Calculated properties

Zn2TeSe (P-4m2), chlorine dopant on a tellurium site, 1 out of 8 by PBE => lattice constant a 4.214 Å, lattice constant c 5.984 Å, mean distance from the doped site to its 4 nearest neighbours 2.691 Å, change in volume per atom 0.417 %
RuNiSi4 (R-3m), (11-20) slab, t_film = 7.7 Å by MACE-MPA-0 (machine-learned potential) => surface energy 1.22 J/m2
β-TaNO (P21/c) by PBE => shortest distance between two atoms 2.019 Å
MgAl (Fd-3m), (001) slab, t_film = 6.4 Å by PBEsol => mean distance to the nearest neighbour 2.873 Å, distance between the film's outermost nuclei 4.425 Å, shortest distance between two atoms 2.785 Å